Simulation summary

Re2MoO9 [Cmmm] was studied in PET-OMAD-S (machine-learned potential), where its lowest zone-center optical phonon frequency (negative if imaginary) equals 39.49 cm⁻¹.

Within GFN1-xTB (tight binding), MgZnGa4O8 [F-43m] is found to have a lowest zone-center optical phonon frequency (negative if imaginary) of 66.00 cm⁻¹.

Within r2SCAN meta-GGA, Cd5S2SeTe2 [R3m] (ε_[0001] = -1.5%, uniaxial) is found to have a lowest zone-center optical phonon frequency (negative if imaginary) of 20.71 cm⁻¹.

AgTlI2 [I4/mcm] ((001) biaxial strain, ε = +0.5%) was studied in DFT (PBEsol), where its lowest zone-center optical phonon frequency (negative if imaginary) equals 19.03 cm⁻¹.

delta-WN [P-6m2] (-0.75% uniaxial strain along [11-20]) was studied in MACE-MPA-0 (machine-learned potential), where its lowest zone-center optical phonon frequency (negative if imaginary) equals 471.5 cm⁻¹.

Within DFT-LDA, lonsdaleite germanium (ε_[11-20] = +0.5%, uniaxial) is found to have a lowest zone-center optical phonon frequency (negative if imaginary) of 53.35 cm⁻¹.

rock-salt PbSe [Fm-3m] (-2% biaxial strain in the (001) plane) was studied in PBE+rVV10L, where its lowest zone-center optical phonon frequency (negative if imaginary) equals 38.15 cm⁻¹.

Sn2SrCaHf4O12 [I4/mmm] was studied in MACE-MPA-0 (machine-learned potential), where its lowest zone-center optical phonon frequency (negative if imaginary) equals -155.5 cm⁻¹.

Within EAM (force field), FeCo3 [Pm-3m] is found to have a lowest zone-center optical phonon frequency (negative if imaginary) of 201.6 cm⁻¹.

HfMoCP [P3m1] was studied in PET-OMAD-S (machine-learned potential), where its lowest zone-center optical phonon frequency (negative if imaginary) equals 144.4 cm⁻¹.

In4SeS3 [P3m1] was studied in PET-MAD-S 1.6+D3(BJ) (machine-learned potential), where its lowest zone-center optical phonon frequency (negative if imaginary) equals 21.32 cm⁻¹.

Within PET-OMat-S (machine-learned potential), VCrN2 [P6_3/mmc] is found to have a lowest zone-center optical phonon frequency (negative if imaginary) of 159.9 cm⁻¹.

NiAs-type SnCu [P63/mmc] (+1% uniaxial strain along [0001], other dimensions held) was studied in r2SCAN meta-GGA, where its lowest zone-center optical phonon frequency (negative if imaginary) equals 105.8 cm⁻¹.

Al2PSb [P-4m2] was studied in PBEsol+D3(BJ), where its lowest zone-center optical phonon frequency (negative if imaginary) equals 85.46 cm⁻¹.

Within DFT (PBEsol), Al2PAs [P-4m2] (with the lattice vectors of Ga2PAs) is found to have a lowest zone-center optical phonon frequency (negative if imaginary) of 110.7 cm⁻¹, a mean electronic dielectric constant ε_∞ of 8.861 and a zero-frequency electronic refractive index (directional average) of 2.977.

Within EAM (force field), FePdPtNi [Pmmm] is found to have a lowest zone-center optical phonon frequency (negative if imaginary) of 117.5 cm⁻¹.